DFT results

Ca4LaV3O13 (P21/m), (011) surface, on: anion / r²SCAN+U / H adsorption energy at an anion site -0.41 eV
tetragonal Zn$_2$VF$_6$ (#136), (100) slab / r²SCAN+U / surface formation energy 0.7 J m⁻²